γ-MoC (space group P-6m2), (11-20) surface, 5.8 Å film by PBE → nearest-neighbor distance averaged over all atoms 2.092 Å, separation of the film's two opposite outermost atomic planes 4.157 Å, shortest interatomic distance 2.029 Å
ordered Mg₀.₅Zn₀.₅O(112̄0) (space group P3m1), slab thickness = 9.9 Å by rigid-ion Morse (force field) → surface energy γ 1.27 J m⁻²
Ca2TeSe (space group P4/mmm) by LDA → Hill-averaged shear modulus GH 33.01 GPa, E_Hill 81.03 GPa, alloy formation enthalpy from the Fm3̄m parent compounds CaTe and CaSe 47.70 meV/atom, Poisson's ratio (Voigt–Reuss–Hill average) 0.227, longitudinal sound velocity vl (polycrystalline) 4.652 km/s, polycrystalline shear wave velocity 2.763 km/s
ordered InSe₀.₅S₀.₅ (space group P3̄m1) by PET-OMat-S+D3(BJ) (machine-learned potential) → enthalpy of formation -0.54 eV atom⁻¹